Simulation summary

Ni2Al3 (space group P-3m1), vacancy-mediated In diffusion, initial configuration In on Ni site plus V(Ni), ground-state pair has In shifted to the Al site
functional: RPBE on r2SCAN geometries
remark: not checked against measurements; the host rearranges differently round the pair and the lone vacancy
binding energy of the solute–vacancy pair (positive values mean binding): 0.89 eV

titanium carbide (space group Fm-3m), vacancy-mediated Os diffusion, occupying the Ti lattice site, associated with a missing Ti atom
functional: r²SCAN
remark: not checked against measurements
binding energy of the solute–vacancy pair (positive values mean binding): 0.55 eV

rhodium silicide (space group Pnma), vacancy-mediated Ca diffusion, at a Si lattice site with a paired Si vacancy, cell axes ordered b < a < c
functional: optB86b-vdW on r2SCAN geometries
remark: not checked against measurements; the host rearranges differently round the pair and the lone vacancy
binding energy of the solute–vacancy pair (positive values mean binding): 1.20 eV

WSi2 (space group I4/mmm), Os migration by the vacancy mechanism, on W's site, paired with a vacancy of W
functional: PBEsol on r2SCAN geometries
remark: not checked against measurements; may not be converged with the cell's size
binding energy of the solute–vacancy pair (positive values mean binding): 0.28 eV